## Ni-Al compound NiAl [Pm-3m], V substituting for Al at the (112) antiphase boundary, 1/2[11-1] translation across the fault plane
DFT-r2SCAN results
Q_Bader(V), site nearest the fault plane: 0.79 e
nearest-neighbour distance of V at the site closest to the fault plane: 2.429 Å
Bader charge of V far from the fault: 1.08 e
shortest interatomic distance to V at a site far from the fault: 2.448 Å
relaxation volume Ω_rel in the bulk-like region distant from the fault: 1.0 Å³

## CoSi2 (cobalt silicide) [Fm-3m], vanadium in an interstitial position
DFT-r2SCAN results
V Bader charge: 0.98 e
μ(V): 0 μB
V_rel: 8.5 Å³
nearest V–Si separation: 2.44 Å
nearest V–Co separation: 2.62 Å

## vanadium interstitial in amorphous Ru37Ta37N26, optimized from starting points in the largest free-volume pockets, avg. over sites
DFT-r2SCAN results
remark: a learned potential made the glass
net Bader charge on V in the relaxed resting position: 1.31 e
Bader volume of V at rest: 9.2 Å³
V magnetic moment at the energy minimum: 0.6 μB
d_min(V–X) at rest, X = any neighbouring atom: 1.97 Å

## one V atom on free-standing monolayer 1H-MoS2 with Nb in place of one Mo, where it lands
r²SCAN+rVV10 results
q_Bader(V): 1.07 e
Hirshfeld spin moment of V: 3.14 μB
net spin moment: 4 μB
minimum V–S separation: 2.35 Å
minimum V–Nb separation: 2.97 Å